r2SCAN+rVV10 predicts that a RuAl(110)/Pca2_1-ZrO₂(001)/RuAl(110) heterostructure under short-circuit boundary conditions (ferroelectric thickness 8 cation layers, mismatch strain applied to CsCl-type RuAl, abrupt junctions, one domain, P referred to centrosymmetric cubic fluorite, layer 1 next to the electrode that P points away from) (remark: not checked against measurements) has a mean cation Bader charge in cation plane 7 of 2.68 e and a mean cation Bader charge in cation plane 8 of 2.35 e.
r2SCAN+rVV10 predicts that a shorted FeCAP made of (001)-oriented Pca21 Hf₀.₅Zr₀.₅O₂ and (111)-oriented, titanium-terminated TiN electrodes (8 cation planes thick, ordered alloy, rock-salt TiN strained to fit the film, abrupt single-domain model, polarization counted from cubic fluorite, polarized from bottom to top, with one O vacancy in the outermost layer at the top interface, one per 79 Å², neutral cell, planes counted from the interface that the polarization points away from) (remark: not checked against measurements; the film became distorted at an interface) has a mean cation Bader charge in cation plane 7 of 2.54 e and a mean cation Bader charge in cation plane 8 of 1.85 e.
r2SCAN+rVV10 predicts that a wurtzite-phase GaN(0001) layer between two nickel (111) contacts held at the same potential (8 cation layers thick, fcc Ni strained to match the film, abrupt interfaces, single domain, layers numbered along the polarization direction) (remark: not checked against measurements) has a mean cation Bader charge in cation plane 7 of 1.61 e and a mean cation Bader charge in cation plane 8 of 1.32 e.
r2SCAN+rVV10 gives a shorted capacitor of wurtzite Al0.67Sc0.33N (0001) on Ti-ended TiN(111) and under Ru(0001) (8 cation planes thick, ordered alloy with zigzag chains of the rarer cation, rock-salt TiN and hcp Ru strained to fit the film, abrupt single-domain model, polarized toward the top interface, planes counted from the interface that the polarization points away from) (remark: not checked against measurements; the bottom electrode is strained by up to 5.6%) a mean cation Bader charge in cation plane 7 of 2.23 e and a mean cation Bader charge in cation plane 8 of 2.10 e.
r2SCAN+rVV10 predicts that a shorted capacitor of polar (Pca21) Hf0.5Zr0.5O2 (001) between NiO2-ended LaNiO3(001) electrodes (8 cation planes thick, ordered alloy, cubic perovskite LaNiO3 strained to fit the film, abrupt single-domain model, polarization counted from cubic fluorite, planes counted from the interface that the polarization points away from) (remark: not checked against measurements; the electrode is strained by up to 6.2%; an electrode reconstructed) has a mean cation Bader charge in cation plane 7 of 2.68 e and a mean cation Bader charge in cation plane 8 of 2.66 e.
r2SCAN+rVV10 predicts that a shorted capacitor of wurtzite Al0.67Sc0.33N (0001) between Si-ended CoSi2(111) electrodes (8 cation planes thick, ordered alloy with zigzag chains of the rarer cation, fluorite-type CoSi2 strained to fit the film, abrupt single-domain model, polarized from bottom to top, with one N moved from the film's outermost layer into the electrode at the top interface, one per 83 Å², neutral cell, planes counted from the interface that the polarization points away from) (remark: not checked against measurements; an electrode reconstructed) has a mean cation Bader charge in cation plane 7 of 2.22 e and a mean cation Bader charge in cation plane 8 of 2.01 e.
r2SCAN+rVV10 predicts that a shorted capacitor of polar (Pca21) Hf0.5Zr0.5O2 (001) between Si-ended CoSi2(001) electrodes (12 cation planes thick, ordered alloy, fluorite-type CoSi2 strained to fit the film, abrupt single-domain model, polarization counted from cubic fluorite, planes counted from the interface that the polarization points away from) (remark: not checked against measurements; the electrode is strained by up to 5.1%) has a mean cation Bader charge in cation plane 7 of 2.67 e, a mean cation Bader charge in cation plane 8 of 2.67 e, a mean cation Bader charge in cation plane 9 of 2.67 e, a mean cation Bader charge in cation plane 10 of 2.67 e, a mean cation Bader charge in cation plane 11 of 2.66 e and a mean cation Bader charge in cation plane 12 of 2.30 e.
r2SCAN+rVV10 gives a w-AlN(0001) capacitor with NbO₂-terminated SrNbO₃(001) electrodes under short-circuit boundary conditions (8 cation planes thick, cubic perovskite SrNbO3 strained to fit the film, abrupt single-domain model, planes counted from the interface that the polarization points away from) (remark: not checked against measurements; the electrode is strained by up to 5.7%; an electrode reconstructed) a mean cation Bader charge in cation plane 7 of 2.39 e and a mean cation Bader charge in cation plane 8 of 2.32 e.
r2SCAN+rVV10 gives a wurtzite-phase AlN(0001) layer between two aluminum (111) contacts held at the same potential (8 cation planes thick, fcc Al strained to fit the film, abrupt single-domain model, polarized from bottom to top, with one N moved from the film's outermost layer into the electrode at the bottom interface, one per 58 Å², neutral cell, planes counted from the interface that the polarization points away from) (remark: not checked against measurements; an electrode reconstructed) a mean cation Bader charge in cation plane 7 of 2.40 e and a mean cation Bader charge in cation plane 8 of 2.12 e.
r2SCAN+rVV10 predicts that a shorted FeCAP made of (001)-oriented Pca21 ZrO₂ and (111)-oriented, carbon-terminated TaC electrodes (single-domain film with 8 cation layers, abrupt contacts to rock-salt TaC strained to the film's lattice, zero of polarization at cubic fluorite, first layer at the contact that the polarization points away from) (remark: not checked against measurements; an electrode reconstructed) has a mean cation Bader charge in cation plane 7 of 2.67 e and a mean cation Bader charge in cation plane 8 of 2.51 e.
r2SCAN+rVV10 gives a shorted capacitor of polar (Pca21) Hf0.5Zr0.5O2 (001) between Mo(110) electrodes (8 cation planes thick, ordered alloy, bcc Mo strained to fit the film, abrupt single-domain model, polarization counted from cubic fluorite, polarized from bottom to top, with one O moved from the film's outermost layer into the electrode at the bottom interface, one per 79 Å², neutral cell, planes counted from the interface that the polarization points away from) (remark: not checked against measurements; the moved atom left the layer that it was put in) a mean cation Bader charge in cation plane 7 of 2.66 e and a mean cation Bader charge in cation plane 8 of 2.27 e.
r2SCAN+rVV10 predicts that a wurtzite-phase AlN(0001) layer between two molybdenum (110) contacts held at the same potential (8 cation planes thick, bcc Mo strained to fit the film, abrupt single-domain model, polarized from bottom to top, with one N moved from the film's outermost layer into the electrode at the bottom interface, one per 42 Å², neutral cell, planes counted from the interface that the polarization points away from) (remark: not checked against measurements) has a mean cation Bader charge in cation plane 7 of 2.39 e and a mean cation Bader charge in cation plane 8 of 2.14 e.
r2SCAN+rVV10 gives ferroelectric t-KNbO₃(001) (P4mm) between (001)-oriented platinum plates with no voltage across them (17 cation planes thick, ending in NbO2, fcc Pt strained to fit the film, abrupt single-domain model, planes counted from the interface that the polarization points away from) (remark: not checked against measurements) a mean cation Bader charge in cation plane 7 of 2.86 e, a mean cation Bader charge in cation plane 8 of 0.83 e, a mean cation Bader charge in cation plane 9 of 2.86 e, a mean cation Bader charge in cation plane 10 of 0.83 e, a mean cation Bader charge in cation plane 11 of 2.86 e and a mean cation Bader charge in cation plane 12 of 0.83 e.
r2SCAN+rVV10 gives the Ru/o-HfO₂/Ru stack in short circuit ((001)-oriented Pca2_1 film, (0001)-oriented metal) (8 cation planes thick, hcp Ru strained to fit the film, abrupt single-domain model, polarization counted from cubic fluorite, planes counted from the interface that the polarization points away from) (remark: not checked against measurements; the electrode is strained by up to 6.4%) a mean cation Bader charge in cation plane 7 of 2.65 e and a mean cation Bader charge in cation plane 8 of 2.42 e.
r2SCAN+rVV10 gives a w-Al₀.₆₇Sc₀.₃₃N(0001) capacitor with SrO-terminated SrRuO₃(001) electrodes under short-circuit boundary conditions (8 cation planes thick, ordered alloy with zigzag chains of the rarer cation, cubic perovskite SrRuO3 strained to fit the film, abrupt single-domain model, polarity named as it started, planes counted from the interface that the polarization points away from) (remark: not checked against measurements; the electrode is strained by up to 6.2%; the film didn't stay uniform, so its phase and any polarization are only the starting ones; an electrode reconstructed) a mean cation Bader charge in cation plane 7 of 2.22 e and a mean cation Bader charge in cation plane 8 of 2.22 e.
r2SCAN+rVV10 predicts that a metal-ferroelectric-metal stack of (001)-oriented Pca2_1 Hf₀.₅Zr₀.₅O₂ and Si-terminated WSi₂(001) at zero bias (8 cation planes thick, ordered alloy, tetragonal WSi2 strained to fit the film, abrupt single-domain model, polarization counted from cubic fluorite, polarized from bottom to top, with one O moved from the film's outermost layer into the electrode at the bottom interface, one per 53 Å², neutral cell, planes counted from the interface that the polarization points away from) (remark: not checked against measurements) has a mean cation Bader charge in cation plane 7 of 2.66 e and a mean cation Bader charge in cation plane 8 of 2.40 e.